DFT results

[HISS] fluorine interstitial (F_i) in amorphous In-Ga oxide with In:Ga = 1:5 (remark: a learned potential made the glass; not checked against measurements; a lower hop is often missed; one hop doesn't show how mobile it is): standard deviation across sites of the lowest single-hop activation energy of F, charge -1 = 0.47 eV